DFT results

Ca2Nb3O8 (space group C2/m, no. 12), (100) surface plane by r2SCAN -> work function 2.19 eV